Computed values

crystal & space group & case & theory & electronic density of states near the Fermi level (within about 0.4 eV) [states/eV per atom] \\
\hline
TaPt3Se8 & P-3m1 & S substituting for Se (site 2 of 4), 1 in 24 & r²SCAN & 0.222 \\